Computed values

Ca2 Pt1 Si2 (space group #12) was studied in r2SCAN, where its avg. Bader vol. (Ca) equals 13.7 Å^3, its avg. Bader vol. (Pt) equals 30.7 Å^3 and its avg. Bader vol. (Si) equals 23.1 Å^3.
Na1 Nb1 O6 Ra1 Ti1 (space group #216) was studied in r2SCAN, where its avg. Bader vol. (Na) equals 9.1 Å^3, its avg. Bader vol. (Ra) equals 22.0 Å^3, its avg. Bader vol. (Ti) equals 7.0 Å^3, its avg. Bader vol. (Nb) equals 9.0 Å^3 and its avg. Bader vol. (O) equals 13.5 Å^3.